| formula | system | functional | remark | Ru 3d5/2 core-level binding energy relative to E_F (calibrated against one experimental peak) [eV] | XPS chemical shift of Ru 3d5/2 from the substrate component [eV] | initial-state Ru 3d5/2 chemical shift referenced to the substrate signal [eV] | Ru 3d5/2 final-state shift vs. the substrate line [eV] |
|---|---|---|---|---|---|---|---|
| pristine Ru(0001) | surface Ru atom (bonded to 9 Ru, and to Mo of the adsorbate; level with the adsorbate-free surface's top heavy atom; one of 2 alike) beside the adsorbed product of the step MoO2Cl* → MoO2* + Cl* (earlier: MoO2Cl2 dissociates at its bond to Cl), coverage 0.99 per nm² | r²SCAN ΔSCF on r²SCAN+rVV10 geometries | its lab check passed, but had no case like this; the product may have lower forms | 279.62 | -0.38 | -0.39 | 0.01 |